Calculated properties

When hexagonal B2Mg is calculated with HSE06, the formation energy is -0.12 eV per atom. Measurements on it find a formation enthalpy of -13.3 kcal/mol (298 K). We ran LAK on S3Se3TiZr2 (space group P3m1) (remark: doubtful: it includes the strain energy of another functional's geometry) and found that its formation energy is -1.53 eV per atom. When Au2CdCe (space group Fm-3m) is calculated with PBEsol, the formation energy is -0.55 eV per atom. We ran PBEsol on MoNb2TaW2 (space group Cmmm) and found that its formation energy is -0.07 eV per atom. When SiZn2 (space group R-3m) is calculated with r2SCAN, the formation energy is 0.27 eV per atom. When F6Li2Ti (space group P-31m) is calculated with r2SCAN, the formation energy is -3.54 eV per atom. When AsInRu (space group P-62m) is calculated with PBEsol, the formation energy is 0.15 eV per atom. When CaLaNbO6Zn (space group P1) is calculated with HSE06, the formation energy is -2.84 eV per atom. We ran r2SCAN on Cd2Mg2SeTe3 (space group Pmm2) and found that its formation energy is -0.88 eV per atom. When ordered PtSe0.75S1.25 (space group Pm) is calculated with HSE06+D3(BJ) (remark: doubtful: it includes the strain energy of another functional's geometry), the formation energy is -0.41 eV per atom. When Al5As2InN4 (space group R3) is calculated with r2SCAN, the formation energy is -0.82 eV per atom. When Hf2S3Se5Te2 (space group P1) is calculated with rVV10, the formation energy is -0.71 eV per atom. We ran AM05 on AlPd6Y (space group P4/mmm) and found that its formation energy is -0.73 eV per atom. When Zr2TiSiO8 (space group Imm2) is calculated with LDA (remark: doubtful: it includes the strain energy of another functional's geometry), the formation energy is -3.42 eV per atom. When NPTi2 (space group R3m) is calculated with r2SCAN, the formation energy is -1.54 eV per atom. When CdMoO8SrW (space group I-4) is calculated with PBEsol, the formation energy is -2.22 eV per atom. When Al3GaInN5 (space group Imm2) is calculated with PBEsol, the formation energy is -0.99 eV per atom. We ran PET-OMat-S (machine-learned potential) on ordered ZnS0.25Te0.75 (space group R3m) and found that its formation energy is -0.51 eV per atom. When YHfN2 (space group R-3m) is calculated with LDA, the formation energy is -2.22 eV per atom. When AgMg2Pd (space group P4/mmm) is calculated with MACE-MPA-0 (machine-learned potential), the formation energy is -0.50 eV per atom. We ran PBEsol on BiLi2SbTe4 (space group P2/m) and found that its formation energy is -0.48 eV per atom. When RhCu2Al (space group F-43m) is calculated with PBEsol, the formation energy is -0.37 eV per atom. We ran r2SCAN+SOC on Si5C4Ge (space group Cm) (remark: doubtful: it includes the strain energy of another functional's geometry) and found that its formation energy is -0.03 eV per atom. When HgMg2O6Zn3 (space group P3m1) is calculated with LDA, the formation energy is -1.90 eV per atom.